Computed values

When CH4N2S (Pmc21) (at 1 GPa) is calculated with r2SCAN+D3(BJ)-ATM, the volume is 9.9 Å³/atom.
When Nb6CuP2 (P-62m) is calculated with PBEsol, the calculated band gap is 0.00 eV.
We ran PBEsol on W₃Ta₂ (R-3m, #166) ([0001] axis strained by -4.5%, remaining dimensions unchanged) and found that its density of states within about 0.2 eV of the Fermi level is 0.480 states/eV per atom, its energy relative to the unstrained cell is 53.16 meV/atom and its uniaxial stress, positive in tension is -23.78 GPa.
When LaCdSrBaTe₄ (P2/m, #10) is calculated with r2SCAN+SOC (remark: doubtful: the average over energy may be far from the value at the Fermi level itself, and can even change the other way), the density of states within about 0.4 eV of the Fermi level is 0.452 states/eV per atom.